Computed values

| formula | space group | theory | volume [Å^3/atom] |
|---|---|---|---|
| LaSnSi | Cmcm | r2SCAN | 27 |
| BaCaFeN2 | C2/m | r2SCAN | 20 |